Computed values

hybrid DFT (HSE06) run on RbK4LiAs2 (R-3m, No. 166) finished: crystallographic density D_x = 2.482 g/cc, average nearest-neighbor distance = 3.090 Å, length of lattice vector a = 5.752 Å, unit-cell parameter c = 27.93 Å, average Li-site bond length (2 nearest neighbors) = 2.444 Å
SOGGA run on Mg3CdIr4Rh4Al4 (P-43m) finished: average volume per atom = 13.9 Å^3/atom
hybrid DFT (HSE06) run on ZrTiPd2Si2 (P-4m2) finished: crystallographic density D_x = 6.461 g/cc, average nearest-neighbor distance = 2.559 Å, length of lattice vector a = 4.202 Å, unit-cell parameter c = 5.940 Å, average Pd-site bond length (8 nearest neighbors) = 2.574 Å
DFT (PBEsol) run on K3Rb3H4F2 (C2) finished: incompressibility = 17 GPa
hybrid DFT (HSE06) run on Sc5Cu4Al (P4/mmm) finished: theoretical E_g = 0.00 eV
optB88-vdW run on LaIrSi2 (Cmcm, No. 63) finished: theoretical E_g = 0.00 eV; vs lab value: band gap = 0 eV (oC16 (CeNiSi2 type), a metal, no gap)
DFT (PBEsol) run on Mn2AlGaN (P4/mmm, No. 123) finished: crystallographic density D_x = 6.348 g/cc, average nearest-neighbor distance = 2.079 Å, length of lattice vector a = 3.917 Å, unit-cell parameter c = 3.761 Å, average Al-site bond length (2 nearest neighbors) = 1.881 Å
DFT (r2SCAN) run on Pb3CdSSe3 (P4mm), +1% biaxial strain in the (001) plane finished: strain energy E_s = 2.033 meV per atom, mean in-plane stress (negative in compression) = 1.269 GPa